Relaxed structures from a DFT study of one Sc atom on free-standing monolayer 1H-WS2 with two neighbouring S vacancies in the upper face

They can include metastable forms and reference structures, such as a clean host or a free molecule. Learned potentials proposed many of the starting structures, and made any amorphous part.

A slab (S52ScW27, net moment 1 μB), relaxed in r2SCAN+rVV10:
80
Lattice="14.2655 8.2362 0 -14.2655 8.2362 0 0 0 17" pbc="T T F"
S -0.807 1.403 6.649
S 0.775 15.11 6.632
S 2.374 1.491 6.736
S -2.4 4.129 6.834
S 0.797 4.156 6.82
S -10.255 6.86 6.773
S 11.881 6.875 6.772
S 10.307 9.638 6.847
S -0.851 12.339 6.796
S 2.407 12.336 6.79
S -5.551 4.133 6.9
S 3.971 4.142 6.918
S 7.124 4.142 6.94
S -7.136 6.895 6.905
S -3.977 6.887 6.91
S -0.804 6.899 6.883
S 2.385 6.883 6.909
S 5.555 6.879 6.941
S 8.726 6.887 6.919
S -8.729 9.649 6.907
S -5.565 9.635 6.932
S -2.398 9.627 6.905
S 0.787 9.621 6.887
S 3.966 9.613 6.91
S 7.143 9.616 6.918
S -3.985 12.374 6.904
S 5.57 12.352 6.877
W -11.948 7.843 8.176
W 13.526 7.835 8.206
W 0.717 2.242 8.269
W -2.295 2.257 8.328
W 0.766 13.317 8.251
W 3.906 2.286 8.447
W -3.958 5.035 8.45
W -0.801 5.025 8.399
W 2.359 5.033 8.45
W -8.76 7.806 8.434
W 10.378 7.817 8.421
W -0.793 10.562 8.436
W 2.362 10.561 8.435
W -2.347 13.326 8.397
W 3.935 13.292 8.366
W 5.539 5.048 8.503
W -7.141 5.055 8.457
W 8.728 5.063 8.486
W -5.559 7.796 8.483
W -2.383 7.796 8.466
W 0.786 7.794 8.457
W 3.956 7.796 8.489
W 7.152 7.801 8.493
W -7.153 10.545 8.495
W 5.55 10.544 8.466
W 8.745 10.542 8.46
W -3.964 10.554 8.479
S 2.138 1.255 9.918
S 0.73 4.011 9.925
S -10.477 6.902 9.905
S -0.738 12.482 9.942
S 2.305 12.484 9.939
S -2.155 15.222 9.932
S -2.326 4.043 9.95
S -5.542 4.135 10.02
S 3.914 4.103 10.031
S -0.796 6.841 10
S -7.181 6.886 10.019
S -3.958 6.861 10.029
S 2.352 6.859 10.03
S 8.794 6.912 10.025
S -8.782 9.611 10.024
S -5.552 9.63 10.049
S -2.361 9.643 10.023
S 0.785 9.645 10.005
S 7.156 9.643 10.038
S 10.434 9.63 9.966
S 3.941 9.656 10.025
S -3.91 12.416 10.014
S 5.502 12.402 9.989
S 7.136 4.142 10.059
S 5.55 6.89 10.056
Sc 1.058 15.12 10.369

A slab (S52ScW27, net moment 1 μB), relaxed in r2SCAN+rVV10:
80
Lattice="14.2655 8.2362 0 -14.2655 8.2362 0 0 0 17" pbc="T T F"
Sc 11.786 8.66 6.179
S -0.716 1.448 7.366
S 0.825 15.044 7.394
S -2.404 4.188 7.543
S -11.834 9.627 7.526
S 10.171 9.696 7.532
S -2.315 14.955 7.475
S 0.828 4.14 7.581
S -5.588 4.156 7.647
S -10.291 6.872 7.582
S -0.791 6.89 7.645
S 8.715 6.853 7.634
S -0.773 12.289 7.593
S 2.375 12.32 7.591
S 3.979 4.114 7.68
S -7.144 6.883 7.675
S -3.982 6.889 7.671
S 2.39 6.862 7.676
S 5.546 6.854 7.693
S -8.716 9.623 7.682
S -5.558 9.611 7.702
S -2.383 9.603 7.679
S 0.794 9.591 7.668
S 3.955 9.596 7.679
S 7.092 9.61 7.66
S -7.134 12.348 7.695
S -3.967 12.319 7.658
S 5.542 12.35 7.652
W -0.679 16.048 8.913
W 0.766 2.195 9.025
W -2.35 2.294 8.989
W -11.996 7.78 9.023
W -0.799 5.008 9.141
W 10.385 7.812 9.097
W 0.783 13.326 9.068
W 3.922 2.263 9.214
W -7.156 5.048 9.226
W -3.965 5.028 9.189
W 2.373 5.013 9.212
W -8.754 7.785 9.215
W -2.377 7.773 9.232
W 0.794 7.766 9.231
W 7.152 7.786 9.224
W -3.955 10.524 9.249
W -0.78 10.523 9.222
W 2.365 10.532 9.218
W 5.532 10.53 9.233
W 8.686 10.554 9.198
W -5.519 13.277 9.224
W -2.319 13.256 9.159
W 3.921 13.284 9.163
W 5.549 5.026 9.256
W -5.562 7.778 9.254
W 3.961 7.775 9.253
W -7.142 10.525 9.263
S 10.425 9.625 10.64
S -2.136 15.229 10.594
S 2.164 1.248 10.694
S -2.331 4.007 10.672
S 0.734 3.97 10.672
S -10.47 6.892 10.683
S 8.83 6.913 10.727
S -0.728 12.446 10.728
S 2.308 12.448 10.714
S -5.546 4.124 10.774
S 3.927 4.083 10.796
S 7.158 4.134 10.811
S -3.956 6.833 10.79
S -0.791 6.802 10.762
S 2.364 6.831 10.8
S -7.18 6.867 10.799
S 5.57 6.87 10.807
S -8.772 9.595 10.8
S -5.547 9.61 10.821
S -2.359 9.611 10.803
S 0.794 9.61 10.793
S 3.945 9.628 10.802
S 7.146 9.617 10.789
S -3.9 12.399 10.775
S 5.495 12.385 10.769

A slab (S52ScW27, net moment 1 μB), relaxed in r2SCAN+rVV10:
80
Lattice="14.2655 8.2362 0 -14.2655 8.2362 0 0 0 17" pbc="T T F"
Sc -13.389 8.74 6.131
S -0.928 1.414 7.386
S 0.763 14.959 7.385
S -2.431 15.066 7.512
S 2.468 1.424 7.58
S 0.809 4.144 7.588
S -2.427 4.159 7.607
S -10.271 6.863 7.588
S 10.265 9.632 7.628
S -0.79 12.306 7.627
S 2.39 12.288 7.607
S -5.562 4.123 7.696
S 3.989 4.121 7.726
S 5.555 6.85 7.747
S -7.132 6.876 7.714
S -3.982 6.886 7.713
S -0.801 6.896 7.675
S 2.391 6.856 7.714
S 8.706 6.857 7.703
S -8.701 9.627 7.726
S -5.555 9.619 7.747
S -2.39 9.614 7.713
S 0.792 9.591 7.696
S 3.974 9.578 7.713
S 7.133 9.593 7.714
S -3.973 12.344 7.703
S 5.573 12.328 7.675
S -7.132 12.353 7.753
W -0.787 16.015 8.896
W 0.661 2.258 9.037
W -11.979 7.679 9.037
W -2.314 2.296 9.09
W 0.831 13.318 9.089
W -3.965 5.031 9.244
W -0.801 5.015 9.173
W 2.359 4.999 9.246
W -8.756 7.777 9.246
W 10.366 7.794 9.181
W -0.782 10.532 9.248
W 2.376 10.52 9.244
W 8.732 10.527 9.249
W -2.331 13.313 9.181
W 3.944 13.268 9.173
W 3.95 2.279 9.265
W -7.142 5.034 9.26
W 5.545 5.026 9.313
W -5.557 7.781 9.295
W -2.38 7.781 9.269
W 0.79 7.767 9.26
W 3.962 7.767 9.295
W 7.152 7.779 9.291
W -7.139 10.523 9.313
W -3.952 10.538 9.291
W 5.551 10.518 9.269
W -5.525 13.281 9.286
S 2.126 1.227 10.636
S -2.323 4.035 10.738
S 0.707 3.972 10.714
S -10.472 6.86 10.714
S 10.446 9.618 10.733
S 2.334 12.441 10.738
S -0.712 12.47 10.734
S -2.141 15.234 10.669
S -5.54 4.114 10.818
S 3.912 4.084 10.847
S -3.954 6.844 10.836
S -0.793 6.811 10.795
S 2.352 6.823 10.831
S -7.179 6.859 10.831
S 8.81 6.901 10.813
S -8.772 9.58 10.847
S -2.352 9.623 10.837
S 0.794 9.615 10.818
S 3.952 9.624 10.836
S 7.16 9.621 10.837
S -3.883 12.412 10.813
S 5.503 12.377 10.795
S 5.558 6.867 10.866
S -5.538 9.614 10.866
S -7.114 12.363 10.869

A slab (S52ScW27, net moment 1 μB), relaxed in r2SCAN+rVV10:
80
Lattice="14.2655 8.2362 0 -14.2655 8.2362 0 0 0 17" pbc="T T F"
S -0.798 1.91 6.612
S -2.761 14.838 6.742
S -2.456 4.313 7.041
S 10.221 9.695 6.982
S 2.369 1.436 7.095
S 0.843 4.232 7.122
S -10.226 6.845 7.112
S 8.585 6.838 7.124
S 2.495 12.231 7.074
S -0.823 12.255 7.088
S 3.961 4.121 7.24
S 7.094 4.103 7.243
S -5.581 4.175 7.158
S 5.511 6.832 7.234
S -7.123 6.895 7.218
S -3.998 6.939 7.216
S -0.807 6.94 7.185
S 2.38 6.867 7.233
S 3.989 9.546 7.205
S -8.734 9.629 7.239
S -2.404 9.61 7.233
S 0.792 9.581 7.211
S 7.095 9.6 7.165
S -4.029 12.273 7.19
S 5.575 12.341 7.183
S 0.849 14.988 7.226
S -5.581 9.622 7.26
Sc 13.112 8.075 7.614
W -2.37 2.423 8.433
W 0.655 2.335 8.527
W 10.254 7.836 8.519
W -11.827 7.812 8.616
W 0.861 13.062 8.597
W -2.372 13.26 8.62
W 8.71 5.047 8.749
W -3.985 5.077 8.723
W -0.815 5.065 8.67
W 2.413 10.474 8.745
W 8.719 10.546 8.666
W 3.964 13.255 8.702
W 3.899 2.281 8.767
W -7.136 5.049 8.756
W 2.361 5.034 8.782
W 5.529 5.026 8.816
W -8.726 7.777 8.765
W -5.566 7.797 8.814
W -2.393 7.795 8.789
W 0.783 7.775 8.784
W 3.959 7.758 8.807
W 7.112 7.782 8.752
W -7.163 10.53 8.823
W -3.978 10.526 8.809
W -0.795 10.524 8.765
W 5.555 10.512 8.756
W 0.184 15.243 9.607
S 12.077 7.076 9.895
S 10.451 9.648 10.086
S 2.106 1.325 10.22
S -2.35 4.05 10.186
S 0.68 4.022 10.225
S 8.801 6.933 10.238
S -5.537 4.101 10.283
S -0.808 6.829 10.318
S -10.39 6.861 10.264
S -3.968 6.852 10.35
S 0.801 9.614 10.33
S 3.984 9.604 10.345
S 7.183 9.627 10.292
S 2.39 12.341 10.266
S -3.912 12.432 10.287
S 5.534 12.362 10.299
S -0.779 12.455 10.275
S 3.914 4.085 10.362
S 7.147 4.144 10.364
S 2.35 6.844 10.365
S -7.163 6.856 10.352
S 5.563 6.867 10.364
S -8.79 9.596 10.352
S -5.566 9.626 10.388
S -2.367 9.627 10.36

A slab (S52ScW27, net moment 1 μB), relaxed in r2SCAN+rVV10:
80
Lattice="14.2655 8.2362 0 -14.2655 8.2362 0 0 0 17" pbc="T T F"
Sc 13.67 8.159 6.303
S -0.905 2.153 6.627
S 2.329 1.403 7.296
S 1.014 14.88 7.251
S 0.863 4.248 7.351
S 4.004 4.153 7.444
S -2.488 4.309 7.375
S -10.223 6.839 7.412
S -8.673 9.609 7.443
S 10.267 9.632 7.405
S -5.577 4.141 7.526
S 7.159 4.137 7.531
S -7.117 6.868 7.538
S -3.988 6.92 7.535
S -0.785 6.943 7.48
S 2.416 6.884 7.533
S 8.748 6.876 7.527
S -5.539 9.62 7.545
S -2.375 9.608 7.542
S 0.831 9.591 7.549
S 7.133 9.61 7.546
S -3.953 12.342 7.52
S -0.774 12.264 7.455
S 2.437 12.253 7.483
S 5.56 12.341 7.544
S -2.297 15.107 7.489
S 5.577 6.873 7.553
S 3.999 9.586 7.569
W 0.48 2.247 8.658
W -2.288 2.391 8.743
W -11.976 7.813 8.811
W -0.786 5.048 8.939
W -10.315 10.501 8.901
W 2.396 4.995 9.022
W -8.743 7.804 9.041
W 10.396 7.825 9.02
W 0.793 13.226 8.954
W -2.317 13.263 9.035
W 3.937 13.288 9.046
W -0.426 15.702 9.013
W -7.14 5.045 9.104
W 5.555 5.023 9.081
W -3.981 5.073 9.065
W -5.557 7.798 9.116
W -2.373 7.784 9.096
W 0.807 7.763 9.091
W 3.988 7.761 9.127
W 7.175 7.783 9.108
W -7.143 10.532 9.078
W -3.951 10.533 9.105
W -0.771 10.508 9.094
W 2.406 10.498 9.116
W 5.567 10.525 9.128
W 8.752 10.536 9.057
W -5.506 13.286 9.089
S 0.729 3.887 10.408
S 0.856 0.621 10.48
S -2.297 4.037 10.482
S -10.484 6.974 10.507
S 10.545 9.683 10.484
S 3.911 3.995 10.569
S -5.528 4.113 10.647
S 7.148 4.126 10.644
S -0.78 6.791 10.611
S 2.376 6.787 10.645
S 8.832 6.909 10.627
S -8.825 9.62 10.579
S -3.902 12.389 10.64
S -0.738 12.409 10.607
S 2.339 12.423 10.608
S -2.179 15.147 10.57
S 5.584 6.837 10.672
S -7.184 6.891 10.652
S -3.956 6.864 10.668
S -5.565 9.635 10.667
S -2.361 9.61 10.668
S 0.808 9.586 10.671
S 3.987 9.598 10.697
S 7.201 9.618 10.666
S 5.513 12.395 10.655

A slab (S52ScW27, net moment 1 μB), relaxed in r2SCAN+rVV10:
80
Lattice="14.2655 8.2362 0 -14.2655 8.2362 0 0 0 17" pbc="T T F"
S 2.424 1.433 6.189
S 0.837 4.308 6.205
S -10.16 6.797 6.218
S -0.805 1.471 6.293
S -2.4 4.146 6.34
S -0.774 6.941 6.341
S -8.711 9.641 6.347
S -4.09 12.32 6.334
S -5.521 4.076 6.433
S 4.01 4.156 6.368
S -7.092 6.83 6.356
S -3.955 6.856 6.375
S 2.436 6.941 6.378
S -5.594 9.577 6.363
S -2.372 9.61 6.378
S 0.803 9.644 6.399
S 4 9.634 6.432
S -0.749 12.325 6.367
S 5.586 12.311 6.402
S 2.369 12.363 6.369
S 0.833 15.114 6.405
S 7.144 4.164 6.453
S 5.614 6.895 6.468
S 7.195 9.582 6.5
S 8.872 6.92 6.633
S 10.363 9.538 6.579
S -2.125 15.162 7.163
W 0.775 2.488 7.671
W -11.719 7.772 7.682
W 3.917 2.29 7.875
W -2.288 2.404 7.936
W -0.771 5.087 7.86
W 2.396 5.08 7.897
W -8.695 7.776 7.882
W -5.55 7.761 7.935
W -2.369 7.785 7.93
W 0.817 7.807 7.938
W -4.019 10.455 7.933
W -2.459 12.913 7.928
W 3.969 13.285 7.903
W -7.116 5.035 7.958
W 5.538 5.042 7.999
W -3.937 5.051 7.961
W 3.986 7.809 7.994
W -7.155 10.512 7.951
W -0.799 10.53 7.961
W 5.573 10.528 8.012
W 2.385 10.56 7.968
W 0.784 13.281 7.971
W 7.158 7.775 8.088
W 8.757 10.546 8.059
W -5.541 13.243 8.06
Sc 14.102 8.291 8.309
W 10.33 7.846 8.353
S 2.103 1.274 9.319
S 0.777 4.121 9.396
S -10.337 6.904 9.408
W -1.487 14.633 9.37
S 3.905 4.08 9.489
S -2.269 4.182 9.502
S -7.149 6.876 9.494
S -3.947 6.877 9.508
S -0.77 6.872 9.474
S 2.377 6.867 9.51
S -8.789 9.594 9.463
S -5.59 9.561 9.514
S -2.396 9.586 9.503
S 0.799 9.619 9.519
S 2.387 12.435 9.504
S 5.538 12.397 9.517
S -5.532 4.181 9.556
S 5.518 6.856 9.591
S 3.956 9.643 9.558
S 7.146 9.639 9.62
S 10.436 9.837 9.633
S -4.008 12.203 9.573
S -7.176 12.309 9.562
S 8.655 6.81 9.707
S -0.712 12.402 9.689
S 11.401 7.322 10.811

A slab (S52ScW27, net moment 1 μB), relaxed in r2SCAN+rVV10:
80
Lattice="14.2655 8.2362 0 -14.2655 8.2362 0 0 0 17" pbc="T T F"
Sc 1 0.579 6.268
S -1.011 1.422 7.167
S 0.724 14.89 7.167
S 0.816 4.138 7.445
S -2.451 4.231 7.427
S 11.851 6.845 7.422
S -10.276 6.878 7.445
S 2.436 12.239 7.427
S -5.576 4.144 7.547
S 4.016 4.19 7.542
S -0.8 6.909 7.526
S -8.631 9.623 7.542
S 0.798 9.575 7.547
S 10.221 9.635 7.468
S -0.814 12.274 7.468
S 5.581 12.329 7.526
S 7.16 4.137 7.618
S 2.398 6.844 7.584
S -7.142 6.895 7.584
S -3.993 6.915 7.566
S 5.578 6.869 7.605
S 8.719 6.868 7.568
S -5.531 9.636 7.605
S -2.39 9.612 7.568
S 3.989 9.561 7.566
S 7.127 9.601 7.568
S -3.961 12.357 7.568
S 2.461 1.423 7.796
W 13.672 7.896 8.735
W 0.402 2.282 8.932
W -2.355 2.383 8.891
W -12.091 7.447 8.932
W 0.884 13.245 8.891
W -0.802 5.035 9.021
W 10.359 7.827 9.043
W -2.31 13.297 9.043
W 3.957 13.264 9.021
W 4.103 2.372 9.069
W -7.149 5.044 9.116
W 2.369 4.981 9.109
W -3.979 5.063 9.09
W -8.769 7.801 9.109
W -2.381 7.788 9.126
W 0.792 7.763 9.116
W -0.775 10.513 9.099
W 2.393 10.499 9.09
W 5.552 10.52 9.126
W 8.715 10.549 9.098
W 5.562 5.054 9.17
W 8.761 5.061 9.153
W -5.556 7.803 9.156
W 3.977 7.764 9.156
W 7.164 7.794 9.155
W -7.11 10.53 9.17
W -3.936 10.547 9.155
S 0.847 0.491 10.498
S 12.155 7.02 10.453
S 0.698 3.965 10.601
S -2.338 4.068 10.582
S -10.485 6.863 10.601
S 10.446 9.664 10.569
S 2.352 12.418 10.582
S -0.676 12.454 10.569
S -5.547 4.134 10.672
S 3.923 4.089 10.709
S 7.168 4.141 10.728
S -0.793 6.816 10.653
S 2.359 6.814 10.682
S -7.187 6.876 10.682
S -3.959 6.86 10.695
S 5.574 6.88 10.732
S 8.823 6.921 10.679
S -8.765 9.593 10.709
S -5.523 9.628 10.732
S -2.341 9.624 10.699
S 0.804 9.606 10.672
S 3.959 9.618 10.695
S 7.162 9.637 10.699
S -3.863 12.421 10.679
S 5.504 12.381 10.653

A slab (S52ScW27, net moment 1 μB), relaxed in r2SCAN+rVV10:
80
Lattice="14.2655 8.2362 0 -14.2655 8.2362 0 0 0 17" pbc="T T F"
Sc 0.855 0.502 6.139
S -0.902 1.384 7.456
S 2.544 1.468 7.509
S 0.747 15.005 7.454
S -2.422 4.115 7.64
S 0.804 4.134 7.59
S 11.851 6.845 7.554
S -10.281 6.867 7.589
S 10.251 9.618 7.644
S -0.813 12.309 7.644
S 2.35 12.321 7.639
S -5.569 4.116 7.71
S 7.139 4.124 7.738
S 4.003 4.155 7.697
S -7.126 6.866 7.708
S -3.977 6.864 7.721
S -0.807 6.868 7.691
S 2.381 6.87 7.707
S 5.549 6.872 7.741
S 8.698 6.859 7.71
S -8.666 9.627 7.698
S -5.541 9.609 7.741
S -2.389 9.6 7.726
S 0.779 9.594 7.709
S 3.954 9.599 7.721
S 7.118 9.606 7.726
S -3.978 12.342 7.71
S 5.544 12.342 7.691
W 0.822 2.166 8.993
W 13.441 7.762 9.009
W -11.976 7.865 8.993
W -2.362 2.21 9.123
W 0.731 13.327 9.122
W 3.981 2.3 9.226
W -0.805 4.982 9.189
W 2.366 5.005 9.226
W -8.748 7.785 9.226
W 10.34 7.784 9.209
W -2.356 13.302 9.209
W 3.911 13.287 9.189
W -7.154 5.036 9.267
W -3.97 5.013 9.257
W 5.551 5.039 9.297
W 8.73 5.042 9.288
W -5.556 7.772 9.294
W -2.381 7.764 9.28
W 0.782 7.761 9.266
W 3.95 7.777 9.293
W 7.139 7.786 9.295
W -7.127 10.526 9.297
W -3.954 10.529 9.295
W -0.795 10.531 9.267
W 2.355 10.531 9.256
W 5.531 10.531 9.28
W 8.72 10.521 9.268
S 2.221 1.282 10.697
S 0.744 3.924 10.672
S -2.333 3.997 10.744
S -10.495 6.92 10.673
S 12.071 6.971 10.733
S 2.292 12.457 10.743
S -5.554 4.114 10.83
S 3.924 4.096 10.823
S -3.959 6.831 10.844
S -0.793 6.788 10.803
S 2.349 6.816 10.827
S -7.189 6.866 10.828
S 8.778 6.889 10.826
S -8.757 9.589 10.823
S -2.363 9.608 10.848
S 0.784 9.608 10.829
S 3.934 9.631 10.844
S 7.137 9.625 10.848
S 10.406 9.59 10.779
S -3.912 12.396 10.826
S 5.48 12.394 10.803
S -0.758 12.457 10.778
S 7.141 4.125 10.861
S 5.545 6.872 10.861
S -5.543 9.606 10.861

A slab (S52ScW27, net moment 1 μB), relaxed in r2SCAN+rVV10:
80
Lattice="14.2655 8.2362 0 -14.2655 8.2362 0 0 0 17" pbc="T T F"
Sc 13.42 7.746 6.043
S -0.768 1.409 7.607
S 2.482 1.436 7.622
S 0.839 15.1 7.603
S 0.84 4.147 7.719
S -10.257 6.894 7.72
S 11.875 6.856 7.696
S -5.537 4.129 7.816
S -2.376 4.107 7.761
S 4.008 4.149 7.801
S 7.155 4.132 7.832
S -7.103 6.876 7.814
S -3.945 6.867 7.825
S -0.776 6.872 7.803
S 2.403 6.886 7.814
S 5.563 6.883 7.838
S 8.715 6.874 7.812
S -8.67 9.634 7.801
S -5.525 9.613 7.838
S -2.363 9.609 7.825
S 0.807 9.614 7.815
S 3.974 9.624 7.825
S 7.141 9.623 7.826
S 10.301 9.629 7.753
S -3.958 12.347 7.812
S -0.779 12.341 7.751
S 2.369 12.362 7.759
S 5.562 12.367 7.803
W 0.855 2.208 9.147
W -11.932 7.879 9.145
W 0.74 13.363 9.247
W -0.775 16.019 9.178
W -2.319 2.198 9.25
W 3.966 2.291 9.324
W -0.767 4.991 9.312
W 2.394 5.028 9.342
W -8.716 7.798 9.342
W 10.349 7.806 9.325
W -2.333 13.295 9.323
W 3.936 13.314 9.312
W -7.125 5.048 9.375
W -3.935 5.017 9.365
W 5.567 5.046 9.392
W 8.748 5.051 9.384
W -5.529 7.779 9.395
W -2.354 7.774 9.383
W 0.809 7.78 9.374
W 3.972 7.797 9.395
W 7.155 7.797 9.392
W -7.114 10.536 9.391
W -3.937 10.535 9.392
W -0.772 10.549 9.367
W 5.556 10.549 9.383
W 8.75 10.531 9.368
W 2.376 10.557 9.364
S 2.25 1.302 10.845
S 0.785 3.968 10.816
S -10.441 6.936 10.813
S -2.302 4.001 10.86
S -5.524 4.121 10.934
S 3.952 4.099 10.921
S -3.93 6.841 10.946
S -0.766 6.809 10.914
S 2.379 6.843 10.937
S -7.152 6.877 10.937
S 8.784 6.894 10.929
S 12.069 6.967 10.852
S -8.742 9.611 10.921
S -2.341 9.622 10.946
S 0.806 9.63 10.933
S 7.162 9.636 10.946
S 10.423 9.6 10.895
S 3.958 9.65 10.946
S -3.904 12.397 10.929
S 5.512 12.407 10.914
S -0.742 12.462 10.894
S 2.311 12.479 10.858
S 7.158 4.134 10.953
S 5.564 6.881 10.957
S -5.526 9.616 10.957
